Crystal	Space group	Case	Theory	Remark	Result
gas-phase reaction Ru(C6H6)(C4H6) → Ru(C6H6) + butadiene	-	C4H6: butadiene	ωB97M-V//PBE0-D3(BJ)	not checked against measurements; unsure, as CCSD(T) disagrees	bond dissociation enthalpy at 298 K 332.0 kJ/mol; Gibbs energy of reaction at 298 K and 1 bar 273 kJ/mol; Gibbs energy of reaction at 500 K and 1 bar 231 kJ/mol; Gibbs energy of reaction at 700 K and 1 bar 191 kJ/mol
interstitial H near the interface of amorphous Al2O3 on amorphous In3GaZn2O8	-	0.5 Å into the amorphous In3GaZn2O8 from interface 1, bonded to 1 O at charge +1, bonded to 1 In + 1 Zn at charge -1	HISS	one site in one model; shallow levels aren't counted; its depth differs with its charge	stable charge across the gap of amorphous In3GaZn2O8 1 e
C14 TiZn$_{2}$	-	-	r2SCAN+rVV10//rev-vdW-DF2	not checked against measurements	energy of formation -0.31 eV per atom
a-SiO$_{2}$ (4.1 Si-CH$_{3}$/nm²)	-	etch step (*O)3Si(CH3) + HF(g) + NH3(g) → (*O)2SiF(CH3) + *OH + NH3(g) (HF breaking the Si-O back bond, with NH3 as the proton's relay), reacting Si initially has nearest neighbors O at 1.62, 1.64 and 1.67 Å and C at 1.85 Å and loses its bond to the one at 1.62 Å, 1.45 nm² cell	rev-vdW-DF2//r2SCAN+rVV10	not checked against measurements; may include the release of crowding strain; one patch of a glass that a learned potential made; one site of one small amorphous model	reaction energy (from the separated reactants to the separated products) -0.15 eV; reaction energy (from the separated reactants to the adsorbed products, before desorption) -0.67 eV
wet chemical oxidation of the Si-Si bond of Si(SiH$_{3}$)F$_{2}$-SiH$_{3}$ (Si cluster model) with aqueous Br$_{2}$	-	3 additional explicit water molecules, 1 M etchant, single-step oxidation	B3LYP-D4/C-PCM	this method missed its lab check	Gibbs energy rise at 25 °C (between the two points that set ωB97M-V's barrier) 87.7 kJ/mol
gas-phase electron-impact dissociative ionization CH$_{2}$SiH$_{3}$ + e⁻ → H⁺ + SiH$_{2}$CH$_{2}$ + 2e⁻	-	parent molecule: silylmethyl radical	CCSD(T)//ωB97X-D3(BJ)	not checked against measurements	thermochemical threshold energy at 0 K 15.94 eV
a free-standing (010) film of 6 cation layers cut from monoclinic (P21/c) HfO2	-	with 1 × (O added as a peroxide) on each face per 26 Å² cell	one-shot HSE06 on r2SCAN+rVV10 orbitals and geometries	not checked against measurements; the k-mesh can miss a band edge	ionisation energy (mean of both faces) 9.02 eV; electron affinity (mean of both faces) 3.31 eV; theoretical band gap (counting any surface states) 5.70 eV
the reaction PF* → F* + P* on Co(0001)	-	-	rev-vdW-DF2	this method missed its lab check	activation barrier from the adsorbed reactant 0.77 eV
bare cubic TaN(100), distorted	-	Mo atom (bonded to 6 F, and to N of the surface) of intact adsorbed MoF6, coverage 0.65 per nm²	r2SCAN ΔSCF on r2SCAN+rVV10 geometries	not checked against measurements; the thin slab distorts; the surface is metastable, as it has a lower form; the slab is probably too thin, so it may be 0.4 eV off; at best metastable, as a reacted form is lower; less sure for a transition metal in a compound	core-level Mo 3d5/2 binding-energy shift (relative to Mo bonded to 6 F in gaseous MoF6, after adding the adsorbate-free surface's work function) -10.30 eV; initial-state part of the Mo 3d5/2 shift (relative to Mo bonded to 6 F in gaseous MoF6, after adding the adsorbate-free surface's work function) -6.01 eV; final-state (screening) part of the Mo 3d5/2 shift (relative to Mo bonded to 6 F in gaseous MoF6, after adding the adsorbate-free surface's work function) -4.29 eV
CH$_{4}$* → CH$_{3}$* + H* on Mo(111)	-	-	r2SCAN+rVV10//rev-vdW-DF2	the same calculation in rev-vdW-DF2 missed its lab check	activation barrier from the adsorbed reactant 0.68 eV; energy of the transition state relative to the gas-phase reactant 0.41 eV
CH3C adsorbed on Ni/Si-terminated NiSi(111)	-	-	optB88-vdW//rev-vdW-DF2	the same calculation in rev-vdW-DF2 missed its lab check	formation energy (against CH4(g) and H2(g)) 1.54 eV
CHCH$_{2}$OH* → CCH$_{2}$OH* + H* on Ru(0001)	-	-	rev-vdW-DF2	this method missed its lab check	activation barrier from the adsorbed reactant 0.19 eV
β-trisilicon tetranitride	P6$_{3}$/m, hexagonal	hydrogen dopant on a nitrogen site (H$_\text{N}$), 2c site, 3-fold coordinated by silicon, average site–Si distance 1.73 Å	G₀W₀@r2SCAN + r2SCAN relaxation energies	the host's gap may be too narrow; not converged with the cell's size; not checked against measurements	transition level above valence band (+2/0) 2.31 eV; transition level above valence band (0/-2) 4.79 eV
gallium(III) arsenide (GaAs)	-	ruthenium interstitial defect (Ru$_\text{i}$)	r2SCAN with HSE06 band edges	a lower state may be missing	zero phonon line (electron capture at charge +1) 0.79 eV; relaxation energy (electron capture at charge +1) 0.18 eV; mean phonon energy (electron capture at charge +1) 21 meV; lower bound on the Huang Rhys factor (electron capture at charge +1) 8.9; classical barrier to nonradiative capture (electron capture at charge +1) 0.49 eV; emission width at 300 K (electron capture at charge +1) 0.24 eV
wurtzite AlN alloyed with Mg and Sn at 4.17% and 4.17% of the cation sites, respectively	-	stress-free, Al$_{44}$Mg$_{2}$Sn$_{2}$N$_{48}$ SQS supercell, one configuration	r2SCAN+rVV10	-	mean Bader charge of Al 2.50 e; mean Bader charge of Mg 1.69 e; mean Bader charge of Sn 2.04 e; mean Bader charge of N -2.45 e
dissociation of adsorbed Ni(CO) into Ni* and CO* on Ni(111)	-	-	optB88-vdW//rev-vdW-DF2	the same calculation in rev-vdW-DF2 missed its lab check; the saddle has no imaginary mode on a rigid slab	activation barrier from the adsorbed reactant 0.06 eV